{"compound": "YCoHfN3", "space_group": "No. 12", "method": "r2SCAN meta-GGA", "density ρ [g cm⁻³]": 8.93, "decomposition energy (negative if stable) [meV/atom]": 36, "cohesive energy per atom [eV per atom]": 6.29, "total DOS at the Fermi energy [per eV per atom]": 0.18}
{"compound": "Re4OsC", "space_group": "No. 25", "system": "compare: mixture", "method": "LDA against the same mixture relaxed again", "energy above the competing phase assemblage in the local-density approximation [meV/atom]": 25}
{"compound": "Th4CoPd14In", "space_group": "No. 12", "method": "r2SCAN meta-GGA", "formation energy from the elements [eV per atom]": -0.8}
{"compound": "Na4TcSe5", "space_group": "P-1", "system": "no spin", "method": "r2SCAN meta-GGA", "formation energy from the elements [eV per atom]": -0.8}
{"compound": "CuMn3O4", "space_group": "C2/m", "method": "r2SCAN+U", "modulus of elasticity in shear [GPa]": 41, "modulus of elasticity [GPa]": 112}
{"compound": "PtGaTaTe5", "space_group": "No. 12", "method": "r2SCAN+rVV10", "formation energy from the elements [eV per atom]": -0.4}
{"compound": "Be2B6O11", "space_group": "P-1", "method": "r2SCAN meta-GGA", "formation energy from the elements [eV per atom]": -2.6}
{"compound": "Ni3GaAs3", "space_group": "No. 11", "method": "r2SCAN+rVV10", "density ρ [g cm⁻³]": 7.62, "cohesive energy per atom [eV per atom]": 4.12, "total DOS at the Fermi energy [per eV per atom]": 0.376}
{"compound": "TiTaS6(10-2) surface", "space_group": "No. 2", "method": "r2SCAN meta-GGA", "E_surf [J/m2]": 0.2}
{"compound": "CoMnO2(BO3)", "space_group": "No. 2", "method": "r2SCAN+U", "computed direct band gap [eV]": 1.64}
{"compound": "LiFe2SbO6", "space_group": "No. 36", "method": "r2SCAN+U", "remark": "not an altermagnet", "current spin polarization P (maximized over direction) [%]": 0.00, "largest altermagnetic band splitting [eV]": 0.00, "average altermagnetic (AM) splitting of opposite-spin bands [eV]": 0.000}
{"compound": "Pt3P4", "space_group": "No. 9", "method": "r2SCAN+rVV10", "V/N [Å^3/atom]": 16}
{"compound": "YInW2N6", "space_group": "C2", "system": "no spin", "method": "r2SCAN meta-GGA", "V/N [Å^3/atom]": 14}
{"compound": "TaFe4Si", "space_group": "P63mc", "method": "r2SCAN meta-GGA", "V/N [Å^3/atom]": 12}
{"compound": "Ca3AsN", "space_group": "No. 221", "method": "r2SCAN+rVV10", "formation energy from the elements [eV per atom]": -1.3}
{"compound": "NiCoSnS4", "space_group": "No. 156", "method": "r2SCAN+rVV10", "formation energy from the elements [eV per atom]": -0.4}